First-principles data

At the PET-OMAD-S (machine-learned potential) level, the sodium zinc arsenide NaZn₄As₃ [P4/mmm] shows an enthalpy of formation of -0.20 eV atom⁻¹.
According to PET-OMat-S (machine-learned potential), the hafnium zirconium nitride Hf₅ZrN₆ [P3̄m1] has an enthalpy of formation of -1.81 eV atom⁻¹.
According to WC, the hafnium oxide HfO₂ [Pca2₁] (remark: doubtful: it includes the strain energy of another functional's geometry) has an enthalpy of formation of -3.62 eV atom⁻¹. Experimentally, HfO2 (phase not stated) has a formation enthalpy of -271.5 kcal/mol (298 K).
According to DFT (PBEsol), Au3Sn2Cu2Al2 [P3m1] has an enthalpy of formation of -0.14 eV atom⁻¹.
At the DFT (PBEsol) level, ScGa2Al2N5 [P-1] (remark: doubtful: it includes the strain energy of another functional's geometry) shows an enthalpy of formation of -0.98 eV atom⁻¹.
At the PET-OMat-S (machine-learned potential) level, NbSi₄C₅ [R3m] shows an enthalpy of formation of -0.09 eV atom⁻¹.
According to DFT (PBE), VNiSi [Pnma] has an enthalpy of formation of -0.59 eV atom⁻¹.
At the MACE-MPA-0 (machine-learned potential) level, Zn₆Cd₂S₅Se₃ [P3m1] shows an enthalpy of formation of -0.72 eV atom⁻¹.
At the DFT (PBEsol) level, intermetallic Fe₅Co₄Ni [P4/mmm] shows an enthalpy of formation of 0.00 eV atom⁻¹.
According to DFT (PBEsol), Mn2AlB [Pmn21] has an enthalpy of formation of -0.11 eV atom⁻¹.
According to DFT-LDA, Cd6SSe4Te [P3m1] (remark: doubtful: it includes the strain energy of another functional's geometry) has an enthalpy of formation of -0.48 eV atom⁻¹.
According to vdW-DF-cx, SbGaP2 [P3m1] (remark: doubtful: it includes the strain energy of another functional's geometry) has an enthalpy of formation of 0.06 eV atom⁻¹.
At the DFT (PBEsol) level, ordered AlP₀.₅As₀.₅ [R3m] shows an enthalpy of formation of -0.50 eV atom⁻¹.
According to r2SCAN meta-GGA, TiTlOSe [Pmm2] (remark: doubtful: it includes the strain energy of another functional's geometry) has an enthalpy of formation of -1.45 eV atom⁻¹.
According to DFT (PBEsol), V₄SSeTe₆ [P3m1] (remark: doubtful: it includes the strain energy of another functional's geometry) has an enthalpy of formation of -0.39 eV atom⁻¹.
According to PBE+D3(BJ), the niobium tungsten selenide NbWSe₄ [P3̄m1] has an enthalpy of formation of -0.69 eV atom⁻¹.
At the SevenNet-l3i5 (machine-learned potential) level, ordered InAs₀.₅Sb₀.₅ [P3m1] shows an enthalpy of formation of -0.16 eV atom⁻¹.
According to DFT (PBEsol), the yttrium scandium gallium nitride Y₂Sc₄GaN₇ [R3m] (remark: doubtful: it includes the strain energy of another functional's geometry) has an enthalpy of formation of -1.93 eV atom⁻¹.
According to DFT (PBEsol), the zinc tin selenide ZnSnSe₂ [Pm] has an enthalpy of formation of -0.42 eV atom⁻¹.
At the DFT-LDA level, the lithium manganese cobalt oxide Li₄MnCo₃O₈ [R3̄m] (remark: doubtful: it includes the strain energy of another functional's geometry) shows an enthalpy of formation of -1.93 eV atom⁻¹.
At the PBE+U level, the potassium chromium oxide KCr₂O₄ [Pnma] shows an enthalpy of formation of -2.10 eV atom⁻¹.
At the r2SCAN meta-GGA level, InGa2AlAs4 [Cm] shows an enthalpy of formation of -0.45 eV atom⁻¹.
According to PET-OMat-S (machine-learned potential), Zn4GeBr4 [P-43m] has an enthalpy of formation of -0.32 eV atom⁻¹.
According to PET-OMat-S (machine-learned potential), GeHf2N4 [Pm] has an enthalpy of formation of -1.03 eV atom⁻¹.
According to PET-OMAD-S (machine-learned potential), BaZrAg2Sb4 [P4mm] has an enthalpy of formation of -0.48 eV atom⁻¹.
At the r²SCAN+D3(BJ) level, rock salt RbCl [Fm3̄m] (remark: doubtful: it includes the strain energy of another functional's geometry) shows an enthalpy of formation of -2.29 eV atom⁻¹. When it is measured, the formation enthalpy is -435.4 kJ/mol, or -2.256 eV/atom (298 K).
According to optB88-vdW, intermetallic CuIn₂Sn₂ [I4/mmm] has an enthalpy of formation of 0.09 eV atom⁻¹.
According to DFT (PBE), the lutetium platinum cobalt carbide Lu₂PtCoC₂ [Pmmm] (remark: doubtful: it includes the strain energy of another functional's geometry) has an enthalpy of formation of -0.43 eV atom⁻¹.
At the MACE-MPA-0 (machine-learned potential) level, ZrP₂S₆ [Fdd2] shows an enthalpy of formation of -0.68 eV atom⁻¹.
At the rSCAN level, SnWO5 [Pm] (remark: doubtful: it includes the strain energy of another functional's geometry) shows an enthalpy of formation of -1.97 eV atom⁻¹.
At the MACE-MPA-0 (machine-learned potential) level, the tin strontium hafnium oxide SnSrHf₂O₆ [P4/mmm] shows an enthalpy of formation of -3.05 eV atom⁻¹.
At the DFT (PBE) level, Zn3O2S [Imm2] shows an enthalpy of formation of -1.16 eV atom⁻¹.